Simulation summary

compound & symmetry & theory & volume per atom [Å³ per atom] \\
\hline
Ir2AuBe3 & P4/mmm & r2SCAN meta-GGA & 11.5 \\